PBEsol gives orthorhombic BaPb4S5 (Immm) an atomic volume of 26.9 Å3/atom.
MACE-MPA-0 (machine-learned potential) gives PdAu3Sn6 (P21/c) an atomic volume of 23.8 Å3/atom.